* CuAuF5 (C2/c), Cl substituting for F (next to 1 Au), 1 in 20: r2SCAN+D3(BJ) lattice parameter a 7.183 angstrom, cell parameter along the b axis 8.053 angstrom, lattice parameter c 6.788 angstrom, average distance from the impurity site to its closest neighbour 2.253 angstrom, ΔV/V (per-atom volumes) 3.886 %